- Mo3Si (Pm-3n), S trapped at a vacancy of Si: r²SCAN (remark: not checked against measurements) log10 of the vacancy-to-host-atom ratio at which half of the sulfur is trapped at 100 °C -93.0, log10 of the vacancy-to-host-atom ratio at which half of the sulfur is trapped at 400 °C -51.6, log10 of the vacancy-to-host-atom ratio at which half of the sulfur is trapped at 800 °C -32.4
- tetragonal RuO₂ (P4₂/mnm, #136), sulfur trapped by the oxygen vacancy: PBEsol on rescaled r2SCAN geometries (remark: not checked against measurements; run without spin, though r2SCAN would give the crystal moments) log10 of the vacancy-to-host-atom ratio at which half of the sulfur is trapped at 100 °C -66.3, log10 of the vacancy-to-host-atom ratio at which half of the sulfur is trapped at 400 °C -37.0, log10 of the vacancy-to-host-atom ratio at which half of the sulfur is trapped at 800 °C -23.3
- cubic AlNi₃ (Pm3̄m, #221), sulfur trapped by the aluminum vacancy: RPBE on rescaled r2SCAN geometries (remark: not checked against measurements; run without spin, though r2SCAN would give the crystal moments) log10 of the vacancy-to-host-atom ratio at which half of the sulfur is trapped at 100 °C -37.1, log10 of the vacancy-to-host-atom ratio at which half of the sulfur is trapped at 400 °C -21.7, log10 of the vacancy-to-host-atom ratio at which half of the sulfur is trapped at 800 °C -14.6